DFT results

At the DFT-LDA level, brucite-type Fe(OH)2 (compare: mixture) shows a computed LDA band gap of 0.00 eV.
At the HSE06+D3 level, AuCOCl [Cmcm] shows a computed electronic band gap of 3.47 eV.
According to HSE06 hybrid DFT, Th2N2S [P-3m1] has a net spin moment of 0.00 μB per atom.
At the r²SCAN+rVV10 level, NaFe4S4 [Cm, monoclinic] shows a mean atomic volume of 19.4 Å^3/atom.
At the r2SCAN meta-GGA level, LaPtBeH [P4/nmm, tetragonal] shows a mean atomic volume of 16.2 Å^3/atom.
According to r2SCAN meta-GGA, NaFe(CN)3 [R3c, rhombohedral] (spin-paired calculation) has an E_form of -0.07 eV atom⁻¹.
According to r²SCAN+rVV10, SrMgScF7 [Cmc2_1, orthorhombic] has a calculated density of 3.42 g/cm3, a decomposition energy (negative if stable) of 42 meV/atom and a crystal binding energy relative to isolated atoms of 5.56 eV atom⁻¹.
According to r²SCAN+U+rVV10, RbCoO2 [P2_1/c, monoclinic] has a mean atomic volume of 17.1 Å^3/atom.
According to r²SCAN+rVV10, Rb2K3PuCl8 [C2/m] has a computed E_g (direct) of 1.21 eV.
According to r2SCAN meta-GGA, Au4Al [Im-3m, cubic] has an E_form of -0.03 eV atom⁻¹.
According to HSE06 hybrid DFT, PbHgF3 [P-3m1] has a mean atomic volume of 19.4 Å^3/atom.
At the DFT (PBE) level, Ho5CdIO12 [P1, triclinic] (remark: 4f levels left out) shows a computed E_g (direct) of 1.69 eV.